Calculated properties

Calculations on C14H14O4 in P-1 with r2SCAN+rVV10 yield an electron mass (along a) of 9.4 m_e, an electron mass (at 9° from [01−1]) of 19 m_e and an electron mass (at 18° from [1−1−1]) of 35 m_e.

With r2SCAN, we obtain for Sc3Co2Zn in P4/mmm a formation energy of -0.35 eV/atom.

With r2SCAN+U, we obtain for Sr2CrWO6 in I4/mmm a sizes of spin moments (with spin-orbit coupling, Cr) of 2.32 μB and a sizes of spin moments (with spin-orbit coupling, W) of 0.39 μB.

Calculations on Sr2BiAlTe5 in Cmc21 with r2SCAN+rVV10 yield a field gradient Vzz (Bi) of -11.1 ×10²¹ V/m², a field gradient's asymmetry (Bi) of 0.42, a quadrupole coupling size (Bi) of 113 MHz, a highest NQR line (Bi) of 18.6 MHz, a field gradient Vzz (Al) of -1.12 ×10²¹ V/m² and a field gradient's asymmetry (Al) of 0.39.

Calculations on La2FePd3As4 in P-4m2 with r2SCAN yield a plasma frequency of 2.36 eV, a rms Fermi velocity of 2.83 ×10⁵ m/s, a resistivity times mean free path of 29.8 ×10⁻¹⁶ Ω m², a lowest plasma frequency of 1.60 eV, a highest plasma frequency of 2.66 eV and a resistivity times mean free path along best axis of 25.9 ×10⁻¹⁶ Ω m².

With r2SCAN, we obtain for KRaBP2O8 in Cc an energy above hull of 0.0 meV/atom, a cohesive energy of 5.65 eV/atom, a density of 4.04 g/cm³ and a formation energy with spin-orbit coupling of -2.727 eV/atom.

Calculations on ZrTi2Ge in Cmcm with r2SCAN yield a magnetic moment of 0.00 μB/atom.

With r2SCAN+rVV10 shifted to the HSE06 gap, we obtain for HgIn2Se3S in P1 a refractive index at 589 nm (at 39° from a) of 2.95, a refractive index at 589 nm (at 33° from b) of 2.96 and a refractive index at 589 nm (at 16° from c) of 3.02.

Calculations on C6H8N10 in P21/c with HSE06 yield a calculated band gap of 3.86 eV.

Calculations on CsYCdTe3 in Cmcm with r2SCAN+rVV10 yield a calculated band gap of 1.86 eV.

With r2SCAN, we obtain for VMnAs2 in Pmc21 a magnetic moment of 0.00 μB/atom.

With r2SCAN+rVV10, we obtain for AuCl2 in P-1 a bulk modulus of 19 GPa.